First-principles data

According to HSE, a (0 1 0)-oriented K2BC3N3 surface (space group Fdd2) (10.0 Å film) has a computed direct gap E_g,dir of 3.158 eV. According to GGA-PBEsol, NbCrP (space group P-62m) (remark: without LO-TO splitting) has a highest optical phonon frequency at Γ of 446 cm⁻¹. According to rMS-RPBEl, FeIr6Pt (space group P4/mmm) has a density of electronic states g(E) within roughly 0.4 eV on either side of the Fermi level of 1.094 states/eV per atom, a spin polarization ratio near the Fermi energy of 17.00 % and a largest local magnetic moment (spin contribution) of 2.931 Bohr magnetons. At the PET-OMat-S (machine-learned potential) level, neutral La on the Ca site (LaCa) in CaLaZn (space group I4mm) (27-atom cell, from the pure elements) shows a formation energy E_f of 0.0 eV. At the r²SCAN level, Y4BiAs2Se (space group P2/m) shows a unit-cell edge length a of 7.252 Å, a length of lattice vector b of 4.189 Å and a unit cell dimension c of 7.313 Å. At the LDA level, LaIr2B2N (space group I4/mmm) shows a density of electronic states g(E) within roughly 0.4 eV on either side of the Fermi level of 0.193 states/eV per atom. At the sX-LDA level, the (110) surface of Al2SbBi (space group I-42d) (8.8 Å film) shows an E_vac − E_VBM of 4.9 eV. At the HSE level, Sr2IrZn (space group R3m) shows a density of electronic states g(E) within roughly 0.4 eV on either side of the Fermi level of 0.499 states/eV per atom. According to vdW-DF2, Cd at the Zn position (CdZn) in SrNiCuZn (space group R3m) (1 in 8) has a density of electronic states g(E) within roughly 0.4 eV on either side of the Fermi level of 0.488 states/eV per atom. According to vdW-DF-C09, a (1 0 0)-oriented BaAgInP2 surface (space group C2/m) (12.9 Å film) (remark: doubtful: it includes the strain energy of another functional's geometry) has a surface energy of 0.6 J m-2. According to rMS-RPBEl, P at the O position (PO) in RaB2SnO6 (space group R-3) (1 in 18) has a computed largest eigenvalue gap in the neighborhood of the Fermi level of 1.600 eV and a computed HOMO-LUMO gap of 1.600 eV. At the GGA-PBEsol level, ScCo2ZnGe2 (space group P-3m1) shows a density of electronic states g(E) within roughly 0.4 eV on either side of the Fermi level of 0.654 states/eV per atom. According to LDA, Nb at the Ti position (NbTi) in TiMoSi (space group P31m) (1 in 9) (remark: doubtful: it includes the strain energy of another functional's geometry) has a substitution energy E_sub of 0.1 eV. At the MACE-MPA-0 (machine-learned potential) level, CuAl2-type In2Cu (space group I4/mcm) shows a heat of formation of 0.0 eV per atom. At the r²SCAN+D3(BJ) level, a freestanding sheet of IrSnS4 (space group P2/m) (1 layer) shows a nearest-neighbor distance averaged over all atoms of 2.391 Å, a vertical distance between the top and bottom atoms of 2.768 Å, a unit-cell edge length a of 3.567 Å and a length of lattice vector b of 6.265 Å. At the BEEF-vdW level, Ni7Cu2 (space group P-62m) shows a density of electronic states g(E) within roughly 0.2 eV on either side of the Fermi level of 1.562 states/eV per atom, a spin polarization ratio near the Fermi energy of -77.55 % and a largest local magnetic moment (spin contribution) of 0.656 Bohr magnetons.